Computed values

[r2SCAN] low-density amorphous structure of InGaZnO₄ at 5.24 grams per cubic centimetre, O atom (bonded to 2 In and 1 Zn; 3.81 Å from the defect) at an O vacancy holding one H (charge -1; as H on metal; the missing O was bonded to 2 In, 1 Ga and 1 Zn; nearest metals Zn at 1.8 Å, Ga at 1.9 Å, In at 2.0 Å, In at 2.6 Å and In at 3.8 Å) (remark: not checked against measurements; a learned potential made the glass; it may ionize in a larger cell; metals trap two of the electrons, and in HSE06 such forms are almost never as stable as charge +1; without the cell's charged background, about 0.2 eV higher per unit of positive charge; with the core hole its sign may differ): initial-state O 1s binding-energy shift (relative to its element's mean in the defect-free film) = -0.15 eV, initial-state O 1s binding-energy shift (relative to the same atom without the defect) = 0.05 eV